First-principles data

formula  space group  case  method  result
WO2F2  Cc  freestanding sheet, 2-layer slab  r2SCAN+rVV10  mean NN distance 1.808 Å; out-of-plane distance between the outermost atoms 7.862 Å; average interlayer distance d 4.201 Å
SrY2Ni4Ga2  C2/m  (010) surface, 8.1 Å film  DFT-r2SCAN  mean NN distance 2.509 Å; separation of the film's two opposite outermost atomic planes 6.969 Å; minimum atomic pair distance r_min 2.333 Å
Ca3N2  P-3m1  (10-11) facet, slab thickness = 17.8 Å  DFT-HSE06  mean NN distance 2.381 Å; separation of the film's two opposite outermost atomic planes 16.97 Å; minimum atomic pair distance r_min 2.283 Å
Sc2Au4ZnGa  R-3m  (10-10) facet, slab thickness = 4.0 Å  DFT-r2SCAN  mean NN distance 2.689 Å; separation of the film's two opposite outermost atomic planes 3.146 Å; minimum atomic pair distance r_min 2.589 Å
BaZn3Ga  I4mm  (100) facet, slab thickness = 6.7 Å  DFT-r2SCAN  mean NN distance 2.718 Å; separation of the film's two opposite outermost atomic planes 4.864 Å; minimum atomic pair distance r_min 2.485 Å
In3Te2  R-3m  (11-20) facet, slab thickness = 6.5 Å  DFT-PBEsol  mean NN distance 2.988 Å; separation of the film's two opposite outermost atomic planes 4.351 Å; minimum atomic pair distance r_min 2.882 Å
Y6CoBr10  P-1  (001) facet, slab thickness = 8.4 Å  DFT-HSE06  mean NN distance 2.754 Å; separation of the film's two opposite outermost atomic planes 7.591 Å; minimum atomic pair distance r_min 2.454 Å
In2Te5(II)  -  freestanding sheet, 2-layer slab  rVV10  mean NN distance 2.868 Å; out-of-plane distance between the outermost atoms 11.08 Å; average interlayer distance d 6.838 Å
Fe2P2O7  -  (010) thin film, approximately 12 Å thick, with Co on the outermost Fe sites  DFT-PBEsol  mean NN distance 1.615 Å; out-of-plane distance between the outermost atoms 10.70 Å; distance from a substituted site to the nearest host atom in the film 1.946 Å
Nb2MoGa2  P4/mbm  (101) facet, slab thickness = 7.8 Å  DFT-r2SCAN  mean NN distance 2.580 Å; separation of the film's two opposite outermost atomic planes 7.221 Å; minimum atomic pair distance r_min 2.466 Å
CePt  Cmcm  (110) facet, slab thickness = 3.6 Å  DFT-PBEsol  mean NN distance 2.709 Å; separation of the film's two opposite outermost atomic planes 2.166 Å; minimum atomic pair distance r_min 2.709 Å
Ni2AuCu  I-4m2  (100) facet, slab thickness = 3.7 Å  DFT-PBEsol  mean NN distance 2.447 Å; separation of the film's two opposite outermost atomic planes 2.388 Å; minimum atomic pair distance r_min 2.387 Å
BaCuGa3  I4mm  (100) facet, slab thickness = 4.4 Å  DFT-r2SCAN  mean NN distance 2.642 Å; separation of the film's two opposite outermost atomic planes 2.795 Å; minimum atomic pair distance r_min 2.444 Å
Zr2TiPdTe8  Pm  freestanding sheet, 2-layer slab  r2SCAN+rVV10  mean NN distance 2.761 Å; out-of-plane distance between the outermost atoms 10.38 Å; average interlayer distance d 6.690 Å
TaW5Mo6  Immm  (001) surface, 20.1 Å film  DFT-r2SCAN  mean NN distance 2.705 Å; separation of the film's two opposite outermost atomic planes 17.91 Å; minimum atomic pair distance r_min 2.634 Å
CeSI  Pbca  (001) facet, slab thickness = 7.4 Å  DFT-PBEsol  mean NN distance 2.789 Å; separation of the film's two opposite outermost atomic planes 7.058 Å; minimum atomic pair distance r_min 2.561 Å
In4GaP4As  Imm2  (100) surface, 4.1 Å film  DFT-HSE06  mean NN distance 2.446 Å; separation of the film's two opposite outermost atomic planes 4.172 Å; minimum atomic pair distance r_min 2.288 Å
La3Ni2N3P2  I4/mmm  (100) facet, slab thickness = 7.5 Å  DFT-r2SCAN  mean NN distance 2.105 Å; separation of the film's two opposite outermost atomic planes 5.934 Å; minimum atomic pair distance r_min 1.699 Å
Sr2PdAg  P21/m  (010) surface, 6.9 Å film  DFT-r2SCAN  mean NN distance 2.969 Å; separation of the film's two opposite outermost atomic planes 4.612 Å; minimum atomic pair distance r_min 2.729 Å
Pb3TeO4I2  Amm2  (010) facet, slab thickness = 11.4 Å  DFT-HSE06  mean NN distance 2.333 Å; separation of the film's two opposite outermost atomic planes 11.72 Å; minimum atomic pair distance r_min 1.869 Å
NiAs-type AlP  P63/mmc  (11-20) facet, slab thickness = 10.7 Å  DFT-r2SCAN  mean NN distance 2.431 Å; separation of the film's two opposite outermost atomic planes 9.632 Å; minimum atomic pair distance r_min 2.378 Å
BaSrF2  R-3m  (11-20) facet, slab thickness = 4.4 Å  DFT-r2SCAN  mean NN distance 2.410 Å; separation of the film's two opposite outermost atomic planes 2.458 Å; minimum atomic pair distance r_min 2.359 Å
Sr2HgGe  Fm-3m  (110) surface, 13.6 Å film  DFT-r2SCAN  mean NN distance 3.315 Å; separation of the film's two opposite outermost atomic planes 11.09 Å; minimum atomic pair distance r_min 3.259 Å
InGaSSe  Pmn21  (100) facet, slab thickness = 5.8 Å  DFT-PBEsol  mean NN distance 2.385 Å; separation of the film's two opposite outermost atomic planes 4.474 Å; minimum atomic pair distance r_min 2.312 Å